Simulation summary

Task: estimate the PBEsol on HSE06 geometries result for a selenium dopant on an oxygen site in β-Ga2O3 in C2/m (charge +1, spin 1/2, on the O site with 3 Ga at a mean 1.91 Å, about C1 symmetry, nucleus: O with 4 Ga at 1.88 to 2.14 Å, 2.98 Å from the atom with the most spin) (remark: this charge is never the stable one).
Answer: isotropic ¹⁷O hyperfine coupling a -14.4 MHz, axial ¹⁷O hyperfine coupling b (A∥ = a + 2b) -5.49 MHz, quadrupole coupling eQVzz/h of ¹⁷O -1.98 MHz and net spin on the atom (in its Voronoi cell) 0.034 electrons

Q: What does DD-PBE0 on HSE06 geometries give for a fluorine dopant on an oxygen site complexed with an aluminum dopant on a titanium site in rutile TiO2 in P42/mnm (charge -1, spin 1/2, about C1 symmetry, nucleus: O with 1 Al at 1.88 Å and 2 Ti at 1.89 to 1.98 Å, 1.98 Å from the atom with the most spin)?
A: The isotropic ¹⁷O hyperfine coupling a is 2.05 MHz, the axial ¹⁷O hyperfine coupling b (A∥ = a + 2b) is 0.44 MHz, the quadrupole coupling eQVzz/h of ¹⁷O is 1.90 MHz and the net spin on the atom (in its Voronoi cell) is -0.005 electrons.

Task: estimate the r2SCAN on HSE06 geometries result for an indium dopant on a hafnium site complexed with a carbon dopant on an oxygen site in m-HfO2 (charge 0, spin 1/2, on the O site with 3 Hf at a mean 2.08 Å, about C1 symmetry, nucleus: O with 3 Hf at 2.13 to 2.18 Å and 1 In at 2.42 Å, 2.87 Å from the atom with the most spin) (remark: in a test radical the isotropic part was over 25% off the all-electron value).
Answer: isotropic ¹⁷O hyperfine coupling a -6.39 MHz and axial ¹⁷O hyperfine coupling b (A∥ = a + 2b) -3.03 MHz

Task: estimate the r2SCAN on HSE06 geometries result for a fluorine dopant on an oxygen site complexed with an aluminum dopant on a silicon site in zircon (ZrSiO4) (charge -1, spin 1/2, about Cs symmetry, nucleus: O with 1 Si at 1.62 Å and 2 Zr at 2.15 to 2.34 Å, 2.34 Å from the atom with the most spin) (remark: in a test radical the isotropic part was over 25% off the all-electron value).
Answer: isotropic ¹⁷O hyperfine coupling a 0.95 MHz and axial ¹⁷O hyperfine coupling b (A∥ = a + 2b) -0.18 MHz